Simulation summary

compound & case & method & ionization potential [eV] \\
\hline
TiS2 & sheet & DFT-HSE06 & 7.40 \\